With MACE-MPA-0 (machine-learned potential), we obtain for ZnHgTe2 (P-4m2) a θ$_D$^el of 162.9 K. With PBE, we obtain for Sc$_2$CO(11-20) surface (P-6m2) (5.7 Å thick) a calculated bandgap of 0.34 eV.